Formula & Space group & Functional & Remark & E_mix (ref. Sb₃Te₂ and Sb₃Se₂, both R-3m) [meV/atom] \\
\hline
ordered Sb₃Te₁.₅Se₀.₅ & No. 6 & PET-MAD-S 1.6 (machine-learned potential) & doubtful & 3.946 \\